When the fluorine-on-oxygen substitutional defect in InGaZnO$_{4}$ (amorphous, low density, 5.24 g/cm³) (where the host O had one 1.82 Å bond to Ga and two bonds to In of 2.15 and 2.19 Å) is calculated with HSE06 hybrid DFT (remark: a learned potential made the glass; not checked against measurements; one site in one model), the energy change on filling the oxygen vacancy from ½F$_{2}$ (charge 0 before and +1 after, Fermi level at the conduction band edge, negative if favourable) is -4.72 eV and the energy change on filling the oxygen vacancy from ½F$_{2}$ (charge +2 before and +1 after, Fermi level at the conduction band edge, negative if favourable) is -5.63 eV.

When one F atom replacing one O atom in amorphous In-Ga-Zn oxide (In:Ga:Zn atomic ratio 3:1:1) (at an O site with original In–O bond lengths of 2.03, 2.06 and 2.09 Å) is calculated with HSE06 hybrid DFT (remark: a learned potential made the glass; not checked against measurements; one site in one model), the energy change on filling the oxygen vacancy from ½F$_{2}$ (charge 0 before and +1 after, Fermi level at the conduction band edge, negative if favourable) is -4.56 eV and the energy change on filling the oxygen vacancy from ½F$_{2}$ (charge +2 before and +1 after, Fermi level at the conduction band edge, negative if favourable) is -4.34 eV.